Computed values

crystal & space group & method & remark & formation energy [eV/atom] \\
\hline
LaHgS$_2$ & Pmma & N12 & - & -0.98 \\
K$_5$H$_4$Cl & Immm & LAK & doubtful: it includes the strain energy of another functional's geometry & -0.71 \\
SrCaTi$_2$O$_6$ & Pmc2$_1$ & HSE06 & - & -3.27 \\
Ta2Al3Sn & Fmmm & r2SCAN & - & 0.02 \\
VPt2S6 & C2/m & r²SCAN+D3(BJ) & - & -0.64 \\
CuGa$_3$P$_2$Te$_2$ & P$\bar{4}$m2 & r2SCAN & - & -0.39 \\
Rb$_2$YScSe$_4$ & P2/m & LDA & doubtful: it includes the strain energy of another functional's geometry & -1.70 \\
InGa$_3$BBi$_5$ & R3m & LDA & - & 0.27 \\
AlPS$_2$Se$_2$ & P1 & MS2 & doubtful: it includes the strain energy of another functional's geometry & -0.55 \\
V$_3$Te & Pm$\bar{3}$n & PET-OMAD-S (machine-learned potential) & - & -0.22 \\
Ba$_3$PCl$_3$ & Pm$\bar{3}$m & PBEsol & - & -2.07 \\
MgAg$_5$ & F$\bar{4}$3m & r2SCAN & - & 0.05 \\
CuAgHgSiTe$_4$ & I$\bar{4}$ & r2SCAN & - & -0.14 \\
HgMg$_4$Se$_2$Te$_3$ & R3m & r2SCAN & - & -1.00 \\
MgCd$_2$Ti$_3$Ru$_3$Ir$_3$ & Imm2 & r2SCAN & - & -0.42 \\
Mn$_3$Ru & Pm$\bar{3}$m & PBEsol & doubtful & 0.06 \\
LaNiSi$_2$ & R$\bar{3}$m & HSE06 & - & -0.84 \\
CaPbHf2O6 & Imm2 & MS2 & doubtful: it includes the strain energy of another functional's geometry & -3.12 \\
CuCdAlSe$_3$ & Cm & r2SCAN & - & -0.74 \\
InAl3BP5 & R3m & PET-OMat-S (machine-learned potential) & - & -0.30 \\
HfIr$_2$In & P4/mmm & r2SCAN & - & -0.67 \\
LaGaAl & P$\bar{6}$m2 & PBEsol & - & -0.60 \\
ScTa$_3$Zr$_2$ & P$\bar{6}$2m & PBEsol & - & 0.24 \\
Pb4Ge2S3Se3 & C2/m & HSE06 & - & -0.41 \\
Ga$_3$AlNAs$_3$ & Pmm2 & PET-OMAD-S (machine-learned potential) & - & -0.33 \\
CsNaPdH$_2$ & I4mm & PET-MAD-S 1.6 (machine-learned potential) & - & -0.22 \\
CaFI & P4/nmm & r2SCAN & - & -3.14 \\
Mg2Sn3O8 & C2/m & OFR2 & - & -2.00 \\
MgYZn4 & Immm & r2SCAN & - & -0.26 \\
Y$_4$S$_5$Te & C2/m & HSE06 & - & -2.14 \\
BaPtNiAs2 & I-4m2 & HSE06 & - & -0.75 \\
BeCd$_5$S$_4$Se$_2$ & Cm & optB88-vdW & doubtful: it includes the strain energy of another functional's geometry & -0.70 \\